Calculated properties

At the GGA-PBE level, KSrCO3F (P-6m2) (+2% biaxial strain in the (11-20) plane) (remark: without LO-TO splitting) shows a highest-frequency Γ mode without LO–TO splitting of 1403 1/cm.